First-principles data

crystal, space group, theory, magnetic moment per atom [μB/atom]
LuCd2NbO6, #148, HSE06 hybrid DFT, 0.00
YPaSe4, #13, r2SCAN+rVV10, 0.00